Calculated properties

compound	space group	case	method	remark	a_iso(¹⁴N) [MHz]	dipolar hyperfine coupling T of ¹⁴N (A∥ = A_iso + 2T) [MHz]
β-Si3N4	P6_3/m	N vacancy, charge +2, spin 1/2, on the N site with 3 Si at a mean 1.73 Å, about Cs symmetry, nucleus: N with 3 Si at 1.68 to 1.76 Å, 4.71 Å from the atom with the most spin	r2SCAN on HSE06 geometries	this charge is never the stable one; in a test radical the isotropic part was over 25% off the all-electron value	13.2	2.18